Computed values

According to HSE06, the (110) surface plane of Pd2Au8Ag (C2/m) (7.8 Å thin film) (remark: doubtful: it includes the strain energy of another functional's geometry) has a surface energy of 1.15 J/m².
According to HSE06, the (10-11) surface of α-quartz GeO2 (P3121) (3.4 Å film) has a surface energy of 1.33 J/m².
At the r²SCAN+SOC level, the (11-20) surface plane of BaCu (R-3m) (8.7 Å thin film) (remark: doubtful: it includes the strain energy of another functional's geometry) shows a surface energy of 0.52 J/m².
According to r2SCAN, the (010) surface plane of Na2PtS2 (Immm) (16.5 Å thin film) has a surface energy of 0.52 J/m².
At the PBEsol level, the (110) surface plane of V2Rh3 (Immm) (4.3 Å thin film) shows a surface energy of 2.33 J/m².
At the MACE-MPA-0 (machine-learned potential) level, the (10-11) surface of Ti2Se3 (R-3c) (5.2 Å film) shows a surface energy of 0.44 J/m².
At the HSE06 level, the (10-11) surface plane of Ba2SeH2 (P-3m1) (13.9 Å thin film) shows a surface energy of 0.66 J/m².
According to PET-OMAD-S (machine-learned potential), the (110) surface of BaGeP2 (I-42d) (20.3 Å film) has a surface energy of 0.51 J/m².
At the optB86b-vdW level, the (100) surface of CoAlGe (P4/nmm) (9.7 Å film) (remark: doubtful: it includes the strain energy of another functional's geometry) shows a surface energy of 1.57 J/m².
At the PET-OMat-S+D3(BJ) (machine-learned potential) level, the (0001) surface plane of rhombohedral NdOF (19.5 Å thin film) shows a surface energy of 1.15 J/m².
According to AM05, the (11-20) surface plane of CoNiCu4 (P3m1) (5.0 Å thin film) (remark: doubtful: it includes the strain energy of another functional's geometry) has a surface energy of 2.59 J/m².
At the N12-SX level, the (001) surface plane of Ba4PbAt4 (C2/m) (10.6 Å thin film) (remark: doubtful: it includes the strain energy of another functional's geometry) shows a surface energy of 0.07 J/m².
At the r2SCAN level, the (10-10) surface plane of Y2CuAl3 (P63/mmc) (9.5 Å thin film) shows a surface energy of 1.32 J/m².
According to r2SCAN, the (110) surface plane of BaCa2Mg (P4mm) (11.6 Å thin film) has a surface energy of 0.46 J/m².
According to HSE06, the (100) surface plane of Mn3Co4Ga (I4/mmm) (9.9 Å thin film) (remark: doubtful: it includes the strain energy of another functional's geometry) has a surface energy of 1.21 J/m².
At the HSE06 level, the (10-10) surface plane of Ni2AuIn (P6mm) (5.8 Å thin film) (remark: doubtful: it includes the strain energy of another functional's geometry) shows a surface energy of 1.17 J/m².
At the r²SCAN+rVV10 level, the (0001) surface of Co2Ni3 (R-3m) (10.0 Å film) (remark: doubtful: it includes the strain energy of another functional's geometry) shows a surface energy of 2.31 J/m².
According to r²SCAN+D3(BJ)-ATM, the (010) surface plane of In3Se2S2 (C2/m) (5.8 Å thin film) has a surface energy of 0.61 J/m².
According to PBEsol, the (11-20) surface of LaTlSeTe (R3m) (6.7 Å film) has a surface energy of 0.61 J/m².
According to WC, the (010) surface of RhNi3Si2 (Pmc21) (13.8 Å film) (remark: doubtful: it includes the strain energy of another functional's geometry) has a surface energy of 2.57 J/m².
According to PBEsol, the (001) surface of SrRu2Ge2 (Fddd) (9.7 Å film) has a surface energy of 2.23 J/m².
At the PET-OMat-S (machine-learned potential) level, the (11-20) surface plane of Hf2Ta2CN3 (P-3m1) (6.1 Å thin film) shows a surface energy of 2.27 J/m².
According to HSE06, the (100) surface plane of LuAu3 (Pmmn) (7.4 Å thin film) (remark: doubtful: it includes the strain energy of another functional's geometry) has a surface energy of 1.02 J/m².
At the r2SCAN level, the (001) surface plane of FePt2Ni6 (C2/m) (14.4 Å thin film) shows a surface energy of 2.31 J/m².